potassium copper niobium selenide (K₂CuNbSe₄) (space group Fddd), at 300 K by r2SCAN+rVV10 -> median speed of heat-carrying phonons along the lowest-κ direction 1.2 km/s, median relaxation time of heat-carrying phonons along the lowest-κ direction 11 ps
Rb₂TiO₃ (rubidium metatitanate) (space group Cmce), at 300 K by r2SCAN -> median speed of heat-carrying phonons along the lowest-κ direction 1.6 km/s, median relaxation time of heat-carrying phonons along the lowest-κ direction 7.1 ps